DFT results

compound & space group & system & method & change in supercell volume due to one Cu atom [Å3] \\
\hline
Co6GeSi & P4/mmm & dilute Cu solute & r²SCAN & 0.7 \\